Computed values

Compound, Symmetry, System, Theory, Remark, Result
trigonal As₄Ca₃Cu₂Ni₂, P3̄m1, "neutral Cu on the As site (CuAs) (4-fold site), supercell size: 33 atoms", PBEsol, -, density of states within about 0.4 eV of the Fermi energy 0.401 states/eV per atom
monoclinic AgGaSTe(010), Cc, film 8.4 angstroms in thickness, PBEsol, -, computed min. direct gap 1.443 eV
orthorhombic Br₃FeTl(001), Pnma, film 7.5 angstroms in thickness, r²SCAN, -, surface energy 0.13 J m-2
Br₂S₂Zr, -, "Sb incorporated on the S sublattice (SbS) (site 1 of 2) in a sheet, dopant: Sb, 8.33%", PBEsol, doubtful, electron affinity 5.04 eV